First-principles data

S_P-doped InAlP2 (P-4m2) at 6.25% site fraction, 1.4×10²¹ S/cm³, ordered alloy supercell, periodic charge-neutral doping, pristine r2SCAN lattice constants, SOC not included
functional: r²SCAN
remark: the same calculation in HSE06 missed its lab check
optical effective mass of the undoped host in the rigid-band approximation at the same electron concentration: 0.446 m₀
unscreened plasma frequency ħω_p (rigid-band model of the undoped host, same electron density): 2.05 eV